Computed values

Formula; Space group; System; Functional; Remark; Result
orthorhombic GaAl4N5; #44; -; PET-OMAD-S (machine-learned potential); -; "Hill shear modulus 111.4 GPa; Hill Young's modulus EH 280.0 GPa; Hill-averaged Poisson ratio 0.257; hardness (Vickers, empirical estimate) 16.82 GPa; aggregate compressional wave velocity VP 9.397 km/s; speed of sound (shear waves, polycrystal) 5.376 km/s"
cubic VTi3; #225; -; vdW-DF2; doubtful; net magnetization 0.03 μB per atom
tetragonal Y2ScInO; #123; -; LDA; -; mean density of states in a window of roughly ±0.2 eV centred on EF 0.628 states/eV per atom
rhombohedral Ti3C; #167; keeping the Ti3O lattice; GFN1-xTB (tight binding); without LO-TO splitting; ω_max(Γ) 473 1/cm
HfWIn4; F-43m; -; PET-OMat-S (machine-learned potential); -; volume per atom 21.5 Å3/atom
trigonal TiSnTe4; #156; -; rVV10; -; lowest ω_opt(Γ) (< 0 if imaginary) 15.16 1/cm
orthorhombic Pb4Se2STe; #65; -; B3LYP; -; calculated direct gap Eg,dir 1.407 eV
rhombohedral CoAl4; #166; -; PBEsol; -; "stiffness matrix element C13 76.27 GPa; stiffness matrix element C33 164.9 GPa; stiffness matrix element C44 56.45 GPa; maximum site-projected spin moment 0.582 μ_B; Hill-averaged Poisson ratio 0.280; aggregate compressional wave velocity VP 6.765 km/s"
rhombohedral ZnHfO3; #161; -; PBEsol; -; "stiffness matrix element C13 121.5 GPa; stiffness matrix element C33 247.9 GPa; stiffness matrix element C44 76.48 GPa; Hill-averaged Poisson ratio 0.314; aggregate compressional wave velocity VP 5.780 km/s; speed of sound (shear waves, polycrystal) 3.013 km/s"
tetragonal Ag2Cu2Sn; #107; -; HSE06; -; enthalpy of formation 0.09 eV atom⁻¹
rhombohedral Hg2Zn3S2Te3; #160; +1% biaxial strain parallel to (10-10), zero out-of-plane strain; Stillinger-Weber (force field); -; "strain energy per atom 2.378 meV per atom; average in-plane normal stress (+ tensile, − compressive) 1.395 GPa"
rhombohedral HfSi5C6; #146; ε_biax = -1.5% in the (0001) plane; GFN1-xTB (tight binding); -; "strain energy per atom 6.640 meV per atom; average in-plane normal stress (+ tensile, − compressive) -5.982 GPa"
NaAg4Cl5; I4/mmm; -; HSE06; -; calculated band gap Eg 2.66 eV
VPb2Cl6; C2/m; -; r²SCAN+rVV10; -; "harmonic mean of the directional hole effective masses 2.271 m_e; maximum site-projected spin moment 2.600 μ_B"
trigonal MgCd3Hg2Te6; #156; -; r²SCAN+D3(BJ)-ATM+SOC; -; volume per atom 34.5 Å3/atom
monoclinic AuAsO2; #11; -; OFR2; -; conduction-band effective mass 0.53 m_e
orthorhombic InGaTe3; #36; under uniaxial strain of +1.5% in the [100] direction; HSE06+D3(BJ); -; calculated band gap Eg 0.94 eV
CdAl4P4Te; R3m; +2% uniaxial strain along [11-20]; LDA; -; calculated band gap Eg 0.00 eV
Ge3Si3C2; Pmm2; -; PBEsol; without LO-TO splitting; ω_max(Γ) 614 1/cm
tetragonal Ag2WTe4; #121; -; HSE06; -; conduction-band effective mass 0.61 m_e
monoclinic Hg2CdSeTe2; #8; -; PET-OMat-S (machine-learned potential); -; "lowest ω_opt(Γ) (< 0 if imaginary) 23.21 1/cm; κl,avg (300 K) 0.929 W/(m K); orientation-averaged phonon thermal conductivity at 300 K for isotopically pure material 0.931 W/(m K)"
trigonal PtCu3Ag2; #164; -; OFR2; -; mean density of states in a window of roughly ±0.2 eV centred on EF 0.331 states/eV per atom
monoclinic Sn2PbO6; #8; -; SevenNet-l3i5 (machine-learned potential); -; enthalpy of formation -1.31 eV atom⁻¹
orthorhombic Mg2SO; #65; -; PBEsol; -; "max. Γ phonon freq. (computed cell) 534.5 1/cm; ΔE_mix vs. P42/mnm MgS and P42/mnm MgO 63.72 meV per atom"
cubic Au3In; #221; -; r2SCAN; -; enthalpy of formation -0.12 eV atom⁻¹
cubic ScMn5; #216; -; r2SCAN; "not the ground state; doubtful"; "mean density of states in a window of roughly ±0.2 eV centred on EF 0.730 states/eV per atom; DOS spin polarization near EF -27.43 %; maximum site-projected spin moment 4.581 μ_B"
hexagonal SnBeSeTe; #186; -; r²SCAN+rVV10; -; harmonic mean of the directional hole effective masses 0.364 m_e
rhombohedral Pb2MgSnTe4; #160; ε_biax = -1% in the (11-20) plane; CHGNet 0.3.0 (machine-learned potential); without LO-TO splitting; ω_max(Γ) 132 1/cm
trigonal Pt2CdGa2; #164; -; PET-OMat-S (machine-learned potential); -; enthalpy of formation -0.47 eV atom⁻¹
orthorhombic In2Ga4AlP7; #44; under uniaxial strain of +2% in the [100] direction; PBEsol; -; "strain energy per atom 3.055 meV per atom; σ_uniaxial (tensile > 0) 2.249 GPa"
rhombohedral GaAl2B2N5; #160; -; PBEsol; -; conduction-band effective mass 0.42 m_e
tetragonal Mg2TiSn; #123; -; PBEsol; -; "product of resistivity and electron mean free path, averaged over directions 15.79 10⁻¹⁶ Ω m²; ρ0λ within the basal plane 14.43 10⁻¹⁶ Ω m²; ρλ along the c-axis 19.46 10⁻¹⁶ Ω m²; Hill-averaged Poisson ratio 0.219; aggregate compressional wave velocity VP 5.504 km/s; speed of sound (shear waves, polycrystal) 3.303 km/s"